Calculated properties

rev-vdW-DF2//r2SCAN+rVV10 gives the reaction 1/2 Br2(g) → Br(surface) on otherwise bare NiSi(010) slab (Pnma, with b the smallest lattice parameter) carrying 7.1 Br adatoms per nm² (1.13 nm² cell) (remark: not checked against measurements; a rebuilt layer, which a real surface needn't reach; the starting surface has a lower form) a mean reaction energy (from zero up to this coverage) of -1.69 eV and a mean reaction energy (from 3.5 per nm² up to this coverage) of -1.51 eV.
RPBE//r2SCAN+rVV10 gives the reaction HF(g) → HF(surface, split or whole) on (0001)-oriented α-Al2O3 with 0.7 HF/nm² adsorbed on a previously adsorbate-free surface (1.37 nm² cell) (remark: not checked against measurements) a mean reaction energy (from zero up to this coverage) of -2.06 eV.
RPBE//r2SCAN+rVV10 predicts that the reaction HF(g) → F(surface) + 1/2 H2(g) on tungsten (110) surface, bare before adsorption, with 28.3 × 10¹⁴ F atoms/cm² adsorbed (0.85 nm² cell) (remark: r2SCAN+rVV10 missed its lab check; a rebuilt layer, which a real surface needn't reach) has a mean reaction energy (from zero up to this coverage) of -0.50 eV.
r2SCAN+rVV10 predicts that the reaction 1/2 Br2(g) → Br(surface) on initially bare Ru(0001), after adsorbing 15.9 Br per nm² (0.76 nm² cell) (remark: this method missed its lab check; a rebuilt layer, which a real surface needn't reach) has a mean reaction energy (from zero up to this coverage) of -1.29 eV and a mean reaction energy (from 11.9 per nm² up to this coverage) of -0.32 eV.
rev-vdW-DF2//r2SCAN+rVV10 gives the reaction 1/2 Cl2(g) → Cl(surface) on copper (100) surface, bare before adsorption, with 3.9 × 10¹⁴ Cl atoms/cm² adsorbed (1.01 nm² cell) (remark: r2SCAN+rVV10 missed its lab check) a mean reaction energy (from zero up to this coverage) of -2.10 eV and a mean reaction energy (from 1.0 per nm² up to this coverage) of -2.11 eV.
r2SCAN+rVV10 gives the reaction H(surface) + HI(g) → I(surface) + H2(g) on Si(100)-(2×1), with one H on each dimer atom, after replacing 5.1 H per nm² by I (1.18 nm² cell) (remark: this method missed its lab check on metals) a mean reaction energy (from zero up to this coverage) of -0.89 eV and a mean reaction energy (from 3.4 per nm² up to this coverage) of -0.75 eV.
rev-vdW-DF2//r2SCAN+rVV10 predicts that the reaction HCl(g) → HCl(surface, split or whole) on HCl-dosed m-HfO2(-111), initially clean, at an uptake of 6.9 HCl nm⁻² (1.31 nm² cell) (remark: not checked against measurements; a rebuilt layer, which a real surface needn't reach) has a mean reaction energy (from zero up to this coverage) of -1.30 eV and a mean reaction energy (from 5.3 per nm² up to this coverage) of -0.68 eV.
RPBE//r2SCAN+rVV10 gives the reaction 1/2 F2(g) → F(surface) on initially bare Si0.5Ge0.5(100), with buckled dimers (p(2×2)), after adsorbing 16.3 F per nm² (1.23 nm² cell) (remark: r2SCAN+rVV10 missed its lab check on metals; a rebuilt layer, which a real surface needn't reach; one random arrangement of the alloy) a mean reaction energy (from zero up to this coverage) of -3.89 eV and a mean reaction energy (from 13.1 per nm² up to this coverage) of -3.78 eV.
RPBE//r2SCAN+rVV10 gives the reaction H2S(g) → S(surface) + H2(g) on iridium (111) surface, bare before adsorption, with 7.9 × 10¹⁴ S atoms/cm² adsorbed (0.76 nm² cell) (remark: r2SCAN+rVV10 missed its lab check) a mean reaction energy (from zero up to this coverage) of -1.05 eV.
RPBE//r2SCAN+rVV10 gives the reaction HF(g) → F(surface) + 1/2 H2(g) on aluminum (110) surface, bare before adsorption, with 17.8 × 10¹⁴ F atoms/cm² adsorbed (0.90 nm² cell) (remark: r2SCAN+rVV10 missed its lab check; a rebuilt layer, which a real surface needn't reach) a mean reaction energy (from zero up to this coverage) of -1.53 eV.
RPBE//r2SCAN+rVV10 predicts that the reaction N(surface) + 3 HCl(g) → 3 Cl(surface) + NH3(g) on initially bare (10-10) surface of GaN after replacing 1.0 N per nm² with 3 Cl each (0.99 nm² cell) (remark: not checked against measurements) has a mean reaction energy (from zero up to this coverage) of -3.48 eV.
RPBE//r2SCAN+rVV10 predicts that the reaction 1/2 Cl2(g) → Cl(surface) on initially bare Pt(110), after adsorbing 2.3 Cl per nm² (0.87 nm² cell) (remark: r2SCAN+rVV10 missed its lab check; its electronic state is in doubt; r2SCAN+rVV10's magnetism here may be an artefact) has a mean reaction energy (from zero up to this coverage) of -1.59 eV and a mean reaction energy (from 1.1 per nm² up to this coverage) of -1.59 eV.
rev-vdW-DF2//r2SCAN+rVV10 predicts that the reaction HCl(g) → Cl(surface) + 1/2 H2(g) on initially bare Ge(100), with buckled dimers (p(2×2)), after adsorbing 4.7 Cl per nm² (1.28 nm² cell) (remark: r2SCAN+rVV10 missed its lab check on metals) has a mean reaction energy (from zero up to this coverage) of -1.12 eV.
RPBE//r2SCAN+rVV10 gives the reaction 1/2 Cl2(g) → Cl(surface) on nickel (111) surface, bare before adsorption, with 9.6 × 10¹⁴ Cl atoms/cm² adsorbed (0.62 nm² cell) (remark: r2SCAN+rVV10 missed its lab check; its electronic state is in doubt) a mean reaction energy (from zero up to this coverage) of -1.06 eV and a mean reaction energy (from 6.4 per nm² up to this coverage) of 0.15 eV.
RPBE//r2SCAN+rVV10 predicts that the reaction OH(surface) + HF(g) → F(surface) + H2O(g) on structurally rearranged OH-functionalized amorphous SiO2 surface following OH-to-F ligand exchange at 0.7 nm⁻² (1.45 nm² cell) (remark: not checked against measurements; one patch of a glass that a learned potential made) has a mean reaction energy (from zero up to this coverage) of -0.40 eV.
rev-vdW-DF2//r2SCAN+rVV10 gives the reaction N(surface) + 3/2 F2(g) → 3 F(surface) + 1/2 N2(g) on initially bare AlN(10-10), after replacing 1.1 N per nm² by 3 F each (0.93 nm² cell) (remark: not checked against measurements) a mean reaction energy (from zero up to this coverage) of -13.82 eV.
HSE06//r2SCAN+rVV10 gives the reaction HCl(g) → HCl(surface, split or whole) on restructured bare (010) surface of β-Ga2O3 following adsorption of 5.1 molecules of HCl per square nanometer (1.37 nm² cell) (remark: not checked against measurements; a rebuilt layer, which a real surface needn't reach) a mean reaction energy (from zero up to this coverage) of -1.87 eV and a mean reaction energy (from 2.9 per nm² up to this coverage) of -1.34 eV.
r2SCAN+rVV10 gives the reaction OH(surface) + HF(g) → F(surface) + H2O(g) on β-Si3N4(0001) terminated by 6.0 OH and 6.0 NH per nm², after substitution of 6.0 OH per nm² by F (1.50 nm² cell) (remark: not checked against measurements; the starting surface has a lower form) a mean reaction energy (from zero up to this coverage) of -0.39 eV and a mean reaction energy (from 4.0 per nm² up to this coverage) of -0.37 eV.
r2SCAN+rVV10 gives the reaction HF(g) → HF(surface, split or whole) on HF/InP(110) (2.0 molecules nm⁻² adsorbed on the clean surface) (1.47 nm² cell) (remark: this method missed its lab check on metals; a rebuilt layer, which a real surface needn't reach) a mean reaction energy (from zero up to this coverage) of -1.19 eV and a mean reaction energy (from 0.7 per nm² up to this coverage) of -1.31 eV.
r2SCAN+rVV10 predicts that the reaction NH3(g) → N(surface) + 3/2 H2(g) on initially bare Mo(100), after adsorbing 5.1 N per nm² (0.79 nm² cell) (remark: this method missed its lab check; r2SCAN+rVV10's magnetism here may be an artefact) has a mean reaction energy (from zero up to this coverage) of -1.73 eV.
r2SCAN+rVV10 gives the reaction H2O(g) → O(surface) + H2(g) on 4H-SiC(0001), with one H on each top Si atom, after adsorbing 6.1 O per nm² (0.98 nm² cell) (remark: this method missed its lab check on metals; a rebuilt layer, which a real surface needn't reach; on the hexagonally stacked one of this polytype's two terraces; this coverage is unstable against its neighbours, or a lower structure was missed) a mean reaction energy (from zero up to this coverage) of -1.38 eV.
HSE06//r2SCAN+rVV10 predicts that the reaction HF(g) → HF(surface, split or whole) on hydroxylated bixbyite Y2O3(111), with 3.1 bridging OH per nm², after adsorbing 0.5 HF per nm² (1.94 nm² cell) (remark: not checked against measurements) has a mean reaction energy (from zero up to this coverage) of -2.23 eV.
RPBE//r2SCAN+rVV10 predicts that the reaction O(surface) + Br2(g) → 2 Br(surface) + 1/2 O2(g) on initially clean monoclinic ZrO2(-111) with 1.5 O per nm² each replaced by 2 Br (1.33 nm² cell) (remark: not checked against measurements) has a mean reaction energy (from zero up to this coverage) of 0.17 eV.
HSE06//r2SCAN+rVV10 gives the reaction O(surface) + 2 HBr(g) → 2 Br(surface) + H2O(g) on initially clean w-ZnO(10-10) after exchanging 3.0 O per nm² for 2 Br each (1.34 nm² cell) (remark: not checked against measurements; a rebuilt layer, which a real surface needn't reach) a mean reaction energy (from zero up to this coverage) of -2.50 eV and a mean reaction energy (from 1.5 per nm² up to this coverage) of -2.48 eV.